DFT results

Formula  Space group  Case  Functional  Electron mobility from full matrix elements [cm²/(V s)]
α-PbO2-type GeO2  -  carriers: electrons  full matrix elements in PBEsol, on HSE06's bands  540
rhombohedral TlAlO2  R32, rhombohedral  carriers: electrons  full matrix elements in PBEsol, on HSE06's bands  25